PBEsol run on Li2Ti3TaO8 (space group P4_332, no. 212) finished: formation energy = -2.81 eV atom⁻¹
PBEsol run on Co5Cu4Ge2Sb (space group P3m1, no. 156) finished: formation energy = 0.05 eV atom⁻¹